YAsV2O8 (I-4m2) by PBEsol => mean electron effective mass 1.42 electron masses
Hf3Ti2In (Cmmm), at 6 GPa by WC => density of states within about 0.2 eV of the Fermi level 1.220 states/eV per atom